r2SCAN predicts that Ga7ZnLa2 (space group P-4m2) has an electric field gradient Vzz at La of 4.21 ×10²¹ V/m², a La-site field-gradient asymmetry parameter of 0.47, a La quadrupolar coupling constant CQ (absolute value) of 21.0 MHz, a highest-frequency La NQR line of 4.39 MHz, an electric field gradient Vzz at Zn of -4.38 ×10²¹ V/m² and a Zn-site field-gradient asymmetry parameter of 0.00.
r2SCAN predicts that CdAcSbO (space group P4/nmm) has an electric field gradient Vzz at Ac of 30.1 ×10²¹ V/m², an Ac-site field-gradient asymmetry parameter of 0.00, an electric field gradient Vzz at Cd of -2.53 ×10²¹ V/m², a Cd-site field-gradient asymmetry parameter of 0.00, an electric field gradient Vzz at Sb of 7.86 ×10²¹ V/m² and a Sb-site field-gradient asymmetry parameter of 0.00.
r2SCAN gives ZnNi6P3 (space group Cmc2_1) an electric field gradient Vzz at Zn of 2.63 ×10²¹ V/m², a Zn-site field-gradient asymmetry parameter of 0.87, a Zn quadrupolar coupling constant CQ (absolute value) of 7.75 MHz and a highest-frequency Zn NQR line of 2.09 MHz.
r2SCAN predicts that Na3LiTi2Si4O14·2H2O (space group C2/c) has an electric field gradient Vzz at Li of 0.07 ×10²¹ V/m², a Li-site field-gradient asymmetry parameter of 0.99, a Li quadrupolar coupling constant CQ (absolute value) of 0.068 MHz, a highest-frequency Li NQR line of 0.039 MHz, an electric field gradient Vzz at Ti of 2.41 ×10²¹ V/m² and a Ti-site field-gradient asymmetry parameter of 0.95.
r2SCAN+rVV10 predicts that C18H8CuF4N2O4 (space group P-1) has an electric field gradient Vzz at Cu of -8.17 ×10²¹ V/m², a Cu-site field-gradient asymmetry parameter of 0.14, a Cu quadrupolar coupling constant CQ (absolute value) of 43.4 MHz and a highest-frequency Cu NQR line of 21.8 MHz.
r2SCAN+U predicts that Ni2O(SO4) (space group C2/m) has an electric field gradient Vzz at S of -1.43 ×10²¹ V/m², a S-site field-gradient asymmetry parameter of 0.54, a S quadrupolar coupling constant CQ (absolute value) of 2.40 MHz and a highest-frequency S NQR line of 1.26 MHz.
r2SCAN+rVV10 predicts that Cu2LaSrSb2 (space group P-3m1) has an electric field gradient Vzz at Sr of -1.12 ×10²¹ V/m², a Sr-site field-gradient asymmetry parameter of 0.00, a Sr quadrupolar coupling constant CQ (absolute value) of 8.23 MHz, a highest-frequency Sr NQR line of 1.37 MHz, an electric field gradient Vzz at La of 0.68 ×10²¹ V/m² and a La-site field-gradient asymmetry parameter of 0.00.
r2SCAN predicts that Ga5Pt4La2 (space group Fmmm) has an electric field gradient Vzz at La of 16.8 ×10²¹ V/m², a La-site field-gradient asymmetry parameter of 0.44, a La quadrupolar coupling constant CQ (absolute value) of 83.8 MHz and a highest-frequency La NQR line of 17.6 MHz.
r2SCAN predicts that Ti6CSb2 (space group I4/mmm) has an electric field gradient Vzz at C of 0.16 ×10²¹ V/m², a C-site field-gradient asymmetry parameter of 0.90, an electric field gradient Vzz at Sb of -3.46 ×10²¹ V/m², a Sb-site field-gradient asymmetry parameter of 0.54, a Sb quadrupolar coupling constant CQ (absolute value) of 45.4 MHz and a highest-frequency Sb NQR line of 13.0 MHz.
r2SCAN predicts that RuCa3 (space group Pnma) has an electric field gradient Vzz at Ru of -1.45 ×10²¹ V/m², a Ru-site field-gradient asymmetry parameter of 0.49, a Ru quadrupolar coupling constant CQ (absolute value) of 16.1 MHz and a highest-frequency Ru NQR line of 4.63 MHz.
r2SCAN predicts that ZrLaAsO (space group P4/nmm) has an electric field gradient Vzz at O of 0.01 ×10²¹ V/m².
r2SCAN+rVV10 gives InCuTeS (space group Cc) an electric field gradient Vzz at Cu of -2.69 ×10²¹ V/m², a Cu-site field-gradient asymmetry parameter of 0.89, a Cu quadrupolar coupling constant CQ (absolute value) of 14.3 MHz, a highest-frequency Cu NQR line of 8.04 MHz, an electric field gradient Vzz at In of 1.25 ×10²¹ V/m² and an In-site field-gradient asymmetry parameter of 0.24.
r2SCAN+rVV10 predicts that ThAg2K2S4 (space group C2/m) has an electric field gradient Vzz at K of -0.58 ×10²¹ V/m², a K-site field-gradient asymmetry parameter of 0.23, a K quadrupolar coupling constant CQ (absolute value) of 0.839 MHz, a highest-frequency K NQR line of 0.423 MHz, an electric field gradient Vzz at Ag of 1.33 ×10²¹ V/m² and an Ag-site field-gradient asymmetry parameter of 0.68.
r2SCAN gives PtRbSi (space group Cmce) an electric field gradient Vzz at Rb of -5.58 ×10²¹ V/m², a Rb-site field-gradient asymmetry parameter of 0.13, a Rb quadrupolar coupling constant CQ (absolute value) of 18.0 MHz, a highest-frequency Rb NQR line of 9.03 MHz, an electric field gradient Vzz at Si of -6.90 ×10²¹ V/m² and a Si-site field-gradient asymmetry parameter of 0.97.
r2SCAN+rVV10 gives C19H16O (space group Cc) an electric field gradient Vzz at O of -16.6 ×10²¹ V/m², an O-site field-gradient asymmetry parameter of 0.15, an O quadrupolar coupling constant CQ (absolute value) of 10.3 MHz and a highest-frequency O NQR line of 3.07 MHz.
r2SCAN predicts that NpAlBaO6 (space group P312) has an electric field gradient Vzz at Ba of -11.8 ×10²¹ V/m², a Ba-site field-gradient asymmetry parameter of 0.00, a Ba quadrupolar coupling constant CQ (absolute value) of 67.5 MHz, a highest-frequency Ba NQR line of 33.7 MHz, an electric field gradient Vzz at Al of -0.41 ×10²¹ V/m² and an Al-site field-gradient asymmetry parameter of 0.00.
r2SCAN gives Ta3MnMg4N8 (space group R-3m) an electric field gradient Vzz at Mn of 1.66 ×10²¹ V/m², a Mn-site field-gradient asymmetry parameter of 0.00, a Mn quadrupolar coupling constant CQ (absolute value) of 13.2 MHz, a highest-frequency Mn NQR line of 3.97 MHz, an electric field gradient Vzz at Ta of 9.11 ×10²¹ V/m² and a Ta-site field-gradient asymmetry parameter of 0.41.
r2SCAN+rVV10 gives ErNaK2Br6 (space group P2_1/c) an electric field gradient Vzz at K of -0.70 ×10²¹ V/m², a K-site field-gradient asymmetry parameter of 0.36, a K quadrupolar coupling constant CQ (absolute value) of 1.02 MHz, a highest-frequency K NQR line of 0.519 MHz, an electric field gradient Vzz at Na of 0.168 ×10²¹ V/m² and a Na-site field-gradient asymmetry parameter of 0.79.
r2SCAN predicts that LaNb2Os2 (space group I4/mmm) has an electric field gradient Vzz at La of 9.03 ×10²¹ V/m², a La-site field-gradient asymmetry parameter of 0.00, a La quadrupolar coupling constant CQ (absolute value) of 45.0 MHz, a highest-frequency La NQR line of 9.63 MHz, an electric field gradient Vzz at Nb of 10.5 ×10²¹ V/m² and a Nb-site field-gradient asymmetry parameter of 0.00.
r2SCAN+rVV10 gives Ca4SbAsI2 (space group P2/m) an electric field gradient Vzz at Sb of 4.37 ×10²¹ V/m², a Sb-site field-gradient asymmetry parameter of 0.78, a Sb quadrupolar coupling constant CQ (absolute value) of 57.4 MHz, a highest-frequency Sb NQR line of 15.7 MHz, an electric field gradient Vzz at As of 3.36 ×10²¹ V/m² and an As-site field-gradient asymmetry parameter of 0.70.
r2SCAN+rVV10 predicts that MgCaSrCl6 (space group P-31c) has an electric field gradient Vzz at Cl of -5.01 ×10²¹ V/m², a Cl-site field-gradient asymmetry parameter of 0.78, a Cl quadrupolar coupling constant CQ (absolute value) of 9.90 MHz and a highest-frequency Cl NQR line of 5.42 MHz.
r2SCAN+rVV10 gives ordered Mg0.5Zn0.5Te (space group I-42d) an electric field gradient Vzz at Mg of 0.21 ×10²¹ V/m², a Mg-site field-gradient asymmetry parameter of 0.00, a Mg quadrupolar coupling constant CQ (absolute value) of 1.03 MHz, a highest-frequency Mg NQR line of 0.309 MHz, an electric field gradient Vzz at Zn of -0.24 ×10²¹ V/m² and a Zn-site field-gradient asymmetry parameter of 0.00.
r2SCAN+rVV10 predicts that VSeCl (space group C2/m) has an electric field gradient Vzz at Cl of -4.19 ×10²¹ V/m², a Cl-site field-gradient asymmetry parameter of 0.63, a Cl quadrupolar coupling constant CQ (absolute value) of 8.28 MHz and a highest-frequency Cl NQR line of 4.40 MHz.
r2SCAN gives Ca3Ag3SiP2 (space group P-62m) an electric field gradient Vzz at Ca of 1.28 ×10²¹ V/m², a Ca-site field-gradient asymmetry parameter of 0.06, a Ca quadrupolar coupling constant CQ (absolute value) of 1.26 MHz, a highest-frequency Ca NQR line of 0.270 MHz, an electric field gradient Vzz at Ag of 1.17 ×10²¹ V/m² and an Ag-site field-gradient asymmetry parameter of 0.87.